Calculated properties

Zr2Nb2WC5 (space group Cm), neutral Zr vacancy (site 1 of 2), 30-atom cell | DFT (LDA) | DOS near EF (about ±0.4 eV): 0.297 states/eV per atom
VMo2 (space group C2/m, No. 12), (001)-oriented surface, 17.4 Å film | PET-MAD-S 1.6 (machine-learned potential) | specific surface energy: 3.00 J m⁻²
potassium tantalate (KTaO3) (space group Pm-3m, No. 221), Cd-for-K substitution, 1 in 8 | DFT-HSE06 (remark: doubtful: it includes the strain energy of another functional's geometry) | substitutional energy: 3.80 eV
K3NaP2O6F2 (space group P-3m1), neutral F vacancy, 42-atom cell | DFT-PBEsol | computed gap between the highest occupied and lowest unoccupied levels: 1.196 eV
Nb2RuSi2 (space group P4/mbm, No. 127), (100)-oriented surface, 12.1 Å film | DFT-r2SCAN | WF: 4.34 eV
Na2SrO2 (space group P-3m1), neutral Na vacancy, 45-atom cell | DFT-r2SCAN | computed width of the largest electronic gap close to EF: 3.371 eV | computed gap between the highest occupied and lowest unoccupied levels: 0.000 eV
In7P3As4 (space group R3m, No. 160), neutral P vacancy (site 1 of 3), 42-atom cell | DFT-r2SCAN | mean outward NN displacement Δr around the defect: -0.253 Å | greatest distance moved by any host atom: 0.582 Å
CuPt-ordered InP0.5As0.5, (11-20)-oriented surface, 6.3 Å film | WC | ionization potential (IP): 5.00 eV
chalcopyrite cadmium silicon arsenide (space group I-42d, No. 122), Nb-for-Cd substitution, 1 in 10 | DD-PBE0 (remark: doubtful) | computed width of the largest electronic gap close to EF: 0.345 eV [experiment: undoped CdSiAs2 (chalcopyrite, I-42d): band gap = 1.55 eV (at Γ)]
GaBiTe2 (space group R-3m, No. 166), S-for-Te substitution, 1 in 14 | r2SCAN+rVV10+SOC (remark: doubtful) | substitutional energy: -0.18 eV
Ba2CaYTe4 (space group P2/m, No. 10), neutral Te vacancy (next to 3 Ba, 2 Ca and 1 Y), 32-atom cell | r2SCAN+SOC | DOS near EF (about ±0.4 eV): 0.369 states/eV per atom
Cs6TeSO8F2 (space group F-43m, No. 216) | DFT-PBEsol (remark: doubtful) | hole conductivity effective mass (directional harmonic mean): 3.562 mₑ
IrNiSe4 (space group C2/m, No. 12), 2D sheet, 3 layers | r2SCAN+rVV10 | cleaving energy: 0.70 J m⁻²
Ga3Al2AsNP3 (space group C2221, No. 20) | DFT-r2SCAN | volume: 18.4 Å^3/atom
Hf3ZrNi4Ga2Bi2 (space group C2, No. 5) | DFT-HSE06 | average nearest-neighbor distance around Bi (CN = 4): 2.633 Å
Sc2Au6In (space group C2/m, No. 12) | mBEEF (remark: doubtful: it includes the strain energy of another functional's geometry) | ΔHf: -0.68 eV per atom
In2Ga2SSe3 (space group Pm, No. 6) | DFT (LDA) | average electron effective mass: 0.12 mₑ
ordered PbS0.6Te0.4 (space group R-3m, No. 166), (010)-oriented surface, 6.5 Å film | HISS | computed minimum direct energy gap: 0.297 eV
MoPt3Cu2 (space group P4/mmm, No. 123), (101)-oriented surface, 10.7 Å film | HISS | computed bandgap: 0.00 eV
HfZr2MoN4 (space group P3m1), neutral N interstitial, 32-atom cell | DFT-PBEsol | DOS near EF (about ±0.4 eV): 0.372 states/eV per atom
zirconium monotelluride (ZrTe) (space group P-6m2, No. 187), Se-for-Te substitution, 1 in 18 | DFT-PBEsol | DOS near EF (about ±0.4 eV): 0.250 states/eV per atom
Sc5Co4Ga (space group P4/mmm, No. 123), (110)-oriented surface, 8.8 Å film | DFT (LDA) | WF: 4.03 eV
B1 niobium carbide, Sc-for-Nb substitution, 1 in 16 | DFT-HSE06 | DOS near EF (about ±0.4 eV): 0.306 states/eV per atom
ZrRh3Zn2 (space group P-3m1, No. 164), (10-10)-oriented surface, 7.5 Å film | DFT-PBEsol | specific surface energy: 2.21 J m⁻²
CsKS (space group P4/nmm, No. 129), (100)-oriented surface, 12.6 Å film | DFT (LDA) (remark: doubtful: it includes the strain energy of another functional's geometry) | specific surface energy: 0.29 J m⁻²
ordered In0.375Ga0.625As (space group Pm, No. 6), neutral In vacancy (site 1 of 3), 32-atom cell, from the pure elements | DFT-r2SCAN (remark: doubtful) | defect formation enthalpy ΔHf: 3.45 eV
CaYSeS (space group R3m, No. 160), (11-20)-oriented surface, 4.0 Å film | r2SCAN+rVV10 | WF: 2.54 eV
PtNi4CuAl6 (space group P4mm, No. 99), neutral Al vacancy (next to 6 Al, 2 Cu and 6 Ni), 24-atom cell, from the pure elements | DFT-r2SCAN | defect formation enthalpy ΔHf: 2.51 eV
Zr2FeIn, (110)-oriented film, about 9 Å thick (on the ordered crystal's own axes), with Ga for the outermost In | DFT-PBEsol | DOS near EF (about ±0.2 eV): 0.753 states/eV per atom
LaRhPdSbAs, (100)-oriented film, about 9 Å thick (on the ordered crystal's own axes), with Ni for the outermost Rh | DFT-r2SCAN | DOS near EF (about ±0.2 eV): 0.521 states/eV per atom
Sc2Zr2O7 (space group C2/m), (010) surface, 13.3 Å film | DFT-PBEsol | computed bandgap: 3.86 eV
ZrRuCo2B (space group P4/mmm, No. 123), neutral Co vacancy, 30-atom cell | DFT-r2SCAN | mean outward NN displacement Δr around the defect: -0.415 Å | greatest distance moved by any host atom: 0.415 Å